First-principles data

Compound, Space group, Theory, Remark, Formation energy [eV per atom]
ordered Mg₀.₃₇₅Cd₀.₃₇₅Zn₀.₂₅S, C2/m, PBE, -, -0.82
Ga₂NP, P3m1, AM05, -, -0.19
RuFe2Pd, P4/mmm, PBE, doubtful, 0.08
VTi₂ZrSi₄, Pmm2, PET-MAD-S 1.6 (machine-learned potential), -, -0.46